Computed values

Calculations on an In atom (bonded to 5 O at 2.07 to 2.28 Å) in amorphous indium gallium zinc oxide with an atomic ratio of In:Ga:Zn = 2:1:1 (defect-free, quenched sample 4) with LAK on r²SCAN geometries (remark: such values missed their lab check, which had only other elements; a learned potential made the glass) yield a ¹¹⁵In nuclear quadrupole coupling constant (C_Q) of -193 MHz. With LAK on r²SCAN geometries, we obtain for a Zn atom (bonded to 4 O; 2.32 Å from the defect) at interstitial H (charge -1; as a hydroxyl; nearest metals Zn at 2.3 Å, Zn at 2.6 Å, Zn at 2.6 Å, In at 2.7 Å and Zn at 2.9 Å) in amorphous InGaZnO$_{4}$ quenched at 3 K/ps (remark: such values missed their lab check; a learned potential made the glass; metals trap two of the electrons, and in HSE06 such forms are almost never as stable as charge +1; includes a lasting rearrangement of the glass) a nuclear quadrupole coupling constant C_Q of ⁶⁷Zn of 11.2 MHz. With PBEsol (partly with r²SCAN force constants) + T-matrix and Boltzmann transport, we obtain for Sn on Si's site in diamond cubic Si (Fd-3m) (neutral, 1e20 defects/cm³) (remark: the same calculation in r2SCAN missed its lab check) a mean phonon-defect scattering rate at 1 THz (force-constant perturbation only) of 0.0079 ns⁻¹, a mean phonon-defect scattering rate at 1.5 THz (force-constant perturbation only) of 0.044 ns⁻¹, a mean phonon-defect scattering rate at 2 THz (force-constant perturbation only) of 0.18 ns⁻¹, a mean phonon-defect scattering rate at 3 THz (force-constant perturbation only) of 7.5 ns⁻¹, a mean phonon-defect scattering rate at 4 THz (force-constant perturbation only) of 43 ns⁻¹ and a mean phonon-defect scattering rate at 6 THz (force-constant perturbation only) of 24 ns⁻¹. With rev-vdW-DF2, we obtain for a 5-atom In cluster on α-cristobalite SiO2(101) with 4.9 single silanols per nm² (lowest form found, unreacted with the surface) (remark: the same calculation in r2SCAN+rVV10 missed its lab check) a cluster binding energy per atom vs. separated adatoms on the surface (positive = bound) of 0.91 eV, a per-atom atomisation energy of the adsorbed cluster into gas-phase atoms, leaving the clean slab of 1.52 eV and an energy required to break up into separate 3- and 2-atom clusters on the surface of 2.05 eV. Calculations on the Si vacancy on the Si/Ti-terminated (10$\bar{1}$0) surface of Mn$_{5}$Si$_{3}$-type Ti$_{5}$Si$_{3}$ (ideal cut, lowest-energy termination) with RPBE (remark: not checked against measurements; uses lower magnetic states in which it wasn't relaxed) yield an effective formation energy at 300 °C relative to the stoichiometric bulk crystal of 0.60 eV. With r²SCAN+rVV10, we obtain for an unsupported (100) nanosheet comprising 6 cationic layers of antipolar Pbca-HfO$_{2}$ (indexed on a 10.0 × 5.2 × 5.0 Å cell, at +3% biaxial strain, bare) (remark: not checked against measurements; it may have no barrier to the lower form; only metastable; the k-mesh can miss a band edge) an ionisation potential averaged over the two faces of 7.45 eV, a mean of the top- and bottom-surface EAs of 3.30 eV and a computed E$_{g}$ (counting any surface states) of 4.2 eV. With HSE06-D3(BJ)//r²SCAN+rVV10, we obtain for the reaction [C2H3O2]* + HfCl4 → Cl* + [C2H3O2]HfCl3* at a full inhibitor layer of acetic acid (bound by AcOH + OH* → C2H3O2* + H2O; 5.7 per nm²) on wurtzite CoO(0001) with 5.7 bridging OH per nm² (a model of cobalt's native oxide) (1.40 nm² cell) (remark: not checked against measurements; in the adsorbed product the ligand only bridges to the surface) an energy change of reaction from isolated reactants to adsorbed products of -1.55 eV. Calculations on a surface Ru atom (bonded to 9 Ru, and to I of the adsorbate; level with the adsorbate-free surface's top heavy atom; one of 3 alike) beside reacted EtI (split into C2H5 (on Ru) and I (on Ru)) on clean Ru(0001) surface (coverage 0.99 per nm²) with r²SCAN ΔSCF on r²SCAN+rVV10 geometries (remark: its lab check passed, but had no case like this; other products may be lower) yield a Ru 3d5/2 core-electron binding energy (CEBE) from E$_{F}$ on a scale anchored to one measured line of 279.70 eV, a Ru 3d5/2 binding energy shift relative to the substrate peak of -0.29 eV, a ΔBE_initial(Ru 3d5/2) vs. substrate peak of -0.26 eV and a final-state term of ΔE$_{B}$(Ru 3d5/2) relative to the substrate peak of -0.03 eV. Calculations on the CH$_{3}$CH(CH$_{3}$)OH/Cu(111) adsorption system with rev-vdW-DF2 (remark: this method missed its lab check on binding energies) yield a Gibbs adsorption energy within the harmonic approximation at 200 °C and 10 Pa of 0.66 eV, a Gibbs adsorption energy within the harmonic approximation at 300 °C and 10 Pa of 0.89 eV and a Gibbs adsorption energy within the harmonic approximation at 400 °C and 10 Pa of 1.13 eV. Calculations on the reaction CHNH* → CH* + NH* on Ni(111) with optB88-vdW//rev-vdW-DF2 (remark: the same calculation in rev-vdW-DF2 missed its lab check) yield an E$_{a}$ from the adsorbed reactant of 0.85 eV. With ωB97M-V//ωB97X-D3(BJ), we obtain for the gas-phase dissociative electron attachment e⁻ + C3H6 → allyl⁻ + H (parent molecule: propene, allyl: allyl radical) (remark: not checked against measurements) a thermochemical threshold E$_{th}$(0 K) of 3.21 eV. With binary-encounter-Bethe (BEB) theory on Hartree-Fock orbitals with an ωB97M-V threshold, we obtain for gaseous MoCl3(OtBu) (name: (tert-butoxo)trichloromolybdenum) (remark: not checked against measurements; Hartree-Fock's electronic state may differ from DFT's) a total electron ionization cross section at 70 eV of 23.6 Å², a total electron ionization cross section at 100 eV of 23.3 Å², a total electron ionization cross section at 200 eV of 18.7 Å², a total electron ionization cross section at 500 eV of 11.1 Å² and a total electron ionization cross section at 1000 eV of 6.74 Å². Calculations on an In atom (with a share of the trapped electrons; neighbours O at 2.12, 2.17, 2.20 and 2.25 Å; nearest metal In at 2.87 Å; 2.12 Å from the defect) at an O vacancy holding one H (charge -1; as H on metal; the missing O was bonded to 3 In; nearest metals In at 2.1 Å, In at 2.1 Å, In at 2.2 Å, Ga at 3.3 Å and In at 3.3 Å) in amorphous indium gallium zinc oxide with an atomic ratio of In:Ga:Zn = 2:1:2 with HSE06 on r²SCAN geometries (remark: such values missed their lab check, which had only other elements; a learned potential made the glass; metals trap two of the electrons, and in HSE06 such forms are almost never as stable as charge +1) yield a ¹¹⁵In nuclear quadrupole coupling constant (C_Q) of -203 MHz and an EFG asymmetry parameter η of 0.54. With r²SCAN+rVV10, we obtain for SnCl$_{4}$ adsorbed on the clean Mo(110) surface (coverage 0.89 per nm², reacted: split into Sn (on Mo) and 4 × Cl (on Mo), 4 Sn-Cl bonds opened) a Σq_Bader over the original adsorbate atoms of -2.58 e and an adsorbate-induced work function change of -0.14 eV. Calculations on erbium at the aluminum position (ErAl) in α-aluminum(III) oxide (neutral, 1e20 defects/cm³) with PBEsol (partly with r²SCAN force constants) + T-matrix and Boltzmann transport (remark: the same calculation in r2SCAN missed its lab check) yield an average phonon-defect scattering rate at 2 THz due to the mass difference only of 3.7 ns⁻¹, an average phonon-defect scattering rate at 3 THz due to the mass difference only of 55 ns⁻¹, an average phonon-defect scattering rate at 4 THz due to the mass difference only of 500 ns⁻¹, an average phonon-defect scattering rate at 6 THz due to the mass difference only of 83 ns⁻¹, an average phonon-defect scattering rate at 8 THz due to the mass difference only of 67 ns⁻¹ and an average phonon-defect scattering rate at 12 THz due to the mass difference only of 39 ns⁻¹.